Computed values

Calculations on OsFe3B4 in Pm (ε_biax = +1% in the (001) plane) with DFT-PBE yield a calculated energy band gap of 0.00 eV. Calculations on a nanosheet of BiSbSeTe2 with HSE03 yield a calculated energy band gap of 0.99 eV. With HSE06@PBE, we obtain for Ge5SiN8 in I-4 (+1% biaxial strain in the (001) plane) a calculated energy band gap of 3.42 eV. Calculations on Al2NAs in P3m1 with vdW-DF yield a calculated energy band gap of 0.00 eV.